DFT results

Crystal & Symmetry & Functional & Result \\
\hline
Au2HgSiS4 & I-42m & DFT (r2SCAN) & ΔE$_f$ -0.24 eV atom⁻¹ \\
BaAu2BAs & I4mm & DFT-PBEsol & near-Fermi-level density of states (DOS, window half-width ≈ 0.2 eV) 0.292 states/eV per atom; stiffness matrix element C11 129.2 GPa; stiffness matrix element C12 39.99 GPa; stiffness matrix element C13 42.98 GPa; stiffness matrix element C33 54.88 GPa; stiffness matrix element C44 6.15 GPa \\
Al$_2$GeS & I$\bar{4}$2d & DFT (r2SCAN) & average volume per atom 21.9 Å³ per atom \\
Hf3WCN3 & Amm2 & MACE-MPA-0 (machine-learned potential) & ΔE$_f$ -1.24 eV atom⁻¹ \\